| formula | space group | system | theory | remark | result |
|---|---|---|---|---|---|
| Ni-Al compound NiAl | Pm-3m | (111) biaxial tension, equal in-plane strains, zero out-of-plane normal stress | DFT-r2SCAN | past the first instability in r2SCAN | distance between the Ni-Al neighbours that the load stretches most (at 10% biaxial strain) 2.691 Å; distance between the Ni-Al neighbours that the load stretches most (at 12% biaxial strain) 2.734 Å; distance between the Ni-Al neighbours that the load stretches most (at 14% biaxial strain) 2.778 Å; distance between the Ni-Al neighbours that the load stretches most (at 16% biaxial strain) 2.822 Å; distance between the Ni-Al neighbours that the load stretches most (at 18% biaxial strain) 2.867 Å; distance between the Ni-Al neighbours that the load stretches most (at 20% biaxial strain) 2.911 Å |
| a free-standing (101) film of 5 cation layers cut from tetragonal (P42/nmc) HfO2 | - | indexed on a 3.6 × 3.6 × 5.2 Å cell, with 2 H2O taken up on each face per 45 Å² cell | one-shot HSE06 on r2SCAN+rVV10 orbitals and geometries | not checked against measurements | energy of the crystal that it was cut from relative to the bulk monoclinic (P21/c) phase 155.5 meV per cation |
| AlN(10-10) (clean surface) | - | Si atom (in ClH2Si; bonded to 2 H and Cl, and to N of the surface) of reacted SiH2Cl2 (split into ClH2Si (on Al and N) and Cl (on Al)), adsorbate coverage of 1.08 per nm² | r2SCAN ΔSCF on r2SCAN+rVV10 geometries | not checked against measurements; other products may be lower | core-level Si 2p3/2 binding-energy shift (relative to Si bonded to 2 H and 2 Cl in gaseous SiH2Cl2) -2.05 eV; initial-state part of the Si 2p3/2 shift (relative to Si bonded to 2 H and 2 Cl in gaseous SiH2Cl2) -0.58 eV; final-state (screening) part of the Si 2p3/2 shift (relative to Si bonded to 2 H and 2 Cl in gaseous SiH2Cl2) -1.47 eV |
| bare Cu(111) surface | - | reaction [C2H3O2]* + HfCp2Cl2 → Cl* + [C2H3O2]Hf(C5H5)2Cl* (HfCp2Cl2 = dichlorobis(cyclopentadienyl)hafnium) at a full inhibitor layer of acetic acid (bound by AcOH → C2H3O2* + ½ H2; 6.7 per nm²), less one molecule per cell,, 1.48 nm² slab cell, gas phase at 10 Pa | transition-state theory on optB88-vdW//r2SCAN+rVV10 | not checked against measurements; with estimated vibrations | log10 of the net rate per site in s⁻¹, ignoring competing reactions (150 °C) -6.6; log10 of the net rate per site in s⁻¹, ignoring competing reactions (250 °C) -5.6; log10 of the net rate per site in s⁻¹, ignoring competing reactions (350 °C) -5.0 |
| amorphous Ga2O3 | - | H atom (nearest O at 0.979 and 2.42 Å; its O has Ga at 2.11 Å (which has 5 O), Ga at 2.13 Å (5 O), Ga at 2.24 Å (6 O)) at interstitial H (charge 0; as a hydroxyl; nearest metals Ga at 2.2 Å, Ga at 2.6 Å, Ga at 2.7 Å, Ga at 2.7 Å and Ga at 2.7 Å) | DFT-r2SCAN | a learned potential made the glass; this form is never the stable one in HSE06 | net s spin on the atom (in its PAW sphere) -0.004 electrons |
| NiSi | Pnma | free-standing 0.56 nm thick (001) film, 8 atomic layers, both faces Si-terminated and cut 0.59 Å above the next Ni layer | DFT-r2SCAN | not checked against measurements | excess energy over the bulk crystal (0 K) 0.539 eV/atom; excess energy per nominal surface area (0 K) 2.02 J/m² |
| Cu-Al compound CuAl2 | I4/mcm | F interstitial migration, highest-energy TS for 3D migration, F neighbors: 2 Al | DFT-r2SCAN | - | shortest F-Al distance 1.81 Å; distance of F from the nearest ideal Al site 1.42 Å; length of F's hop 2.44 Å |
| amorphous SiO2 surface with 4.1 F atoms per nm² | - | Mo(CO)6 adsorbed, supercell area of 1.45 nm² | r2SCAN+rVV10 | one patch of a glass that a learned potential made; the slab has a lower form | shortest distance from the molecule's O to the surface's Si 3.16 Å; net Bader charge of the adsorbed molecule 0.00 e |
| InGaZnO4 (indium gallium zinc oxide) | P2/m | zinc divacancy, Ga and Zn ordered in rows, charge -1, spin 1/2, about C1 symmetry, nucleus: In with 6 O at 2.07 to 2.30 Å, 3.9 Å from the atom with the most spin | DD-PBE0 on HSE06 geometries | the isotropic part lacks core polarization | isotropic ¹¹⁵In hyperfine coupling a -4.76 MHz; axial ¹¹⁵In hyperfine coupling b (A∥ = a + 2b) 0.22 MHz |
| TiI3 adsorbed on N/Ti-terminated TiN(100) | - | - | RPBE//rev-vdW-DF2 | the same calculation in rev-vdW-DF2 missed its lab check | adsorption energy (negative if bound) -1.86 eV; formation energy (against Ti(s), HI(g) and H2(g)) -4.45 eV |
| intermediate in the aqueous oxidation of the Si-Si bond of SiH2(OH)-SiH2SiH3 (a cluster model of silicon) by HO2⁻ | - | 3 further explicit waters, etchant at 1 mol/L, multistep oxidation; at this point: adduct | B3LYP-D4/C-PCM | - | Si-Si distance (bond to the leaving group) 2.370 Å |
| porous organosilicate glass (SiCOH) with two methyl groups to three Si (modelled as Si27C18O45H54) | - | one triplet O2 molecule, at one cell's lowest site, centred 2.89 Å from the nearest atom of the undisturbed glass, closest contact O to H 2.77 Å, at rest | r2SCAN+rVV10 | the glass is a bond-switching model; the search can miss sites where the gas takes an electron or reacts | Bader charge of the molecule -0.01 e; share of the free molecule's spin that stays on it 1; bond length in the molecule 1.225 Å; largest displacement of an atom of the glass 0.08 Å; strain energy of the glass 0.00 eV |
| antipolar orthorhombic (Pbca) HfO2 doped with 18.8 cat.% Ga, charge-compensated by oxygen vacancies on 4.69% of the O sites | - | no applied stress, one SQS realization with cell contents Hf26Ga6O61 | r2SCAN+rVV10 | not checked against measurements | energy relative to the polar Pca21 phase -11.0 meV per formula unit |
| phosphorus–rubidium neutral-atom pair in isolation | - | ΔE = E_pair − ΣE_atom, lowest electronic state identified | scalar-relativistic PBE0 | not checked against measurements | interaction energy (1.1 Å apart) 78.71 eV; interaction energy (1.2 Å apart) 52.24 eV; interaction energy (1.3 Å apart) 34.54 eV; interaction energy (1.4 Å apart) 22.86 eV; interaction energy (1.5 Å apart) 15.18 eV; interaction energy (1.6 Å apart) 10.15 eV |
| initially bare α-MoO3(010) with 5.4 × 10¹⁴ O atoms/cm² each replaced by 2 F | - | reaction O(surface) + 2 HF(g) → 2 F(surface) + H2O(g), cell area 1.29 nm² | rev-vdW-DF2//r2SCAN+rVV10 | not checked against measurements; a rebuilt layer, which a real surface needn't reach; the slab may be too thin | mean reaction energy (from zero up to this coverage) -0.35 eV; mean reaction energy (from 3.1 per nm² up to this coverage) -0.42 eV |
| a-Si:H with C_H = 10 at.% (simulation cell: H12Si108) | - | one H2 molecule, one simulation cell's bottleneck, ring of 8 Si atoms, centered 1.19 Å from the closest atom of the pristine glass, closest contact H···H = 1.62 Å | r2SCAN on r2SCAN+rVV10 geometries | not checked against measurements; a learned potential made the glass; for the intact gas, which may also react with the glass | barrier to permeation (highest point of the easiest path through the glass, relative to the free gas) 1.58 eV; barrier to diffusion (highest point of the easiest path through the glass, relative to the lowest site) 1.62 eV |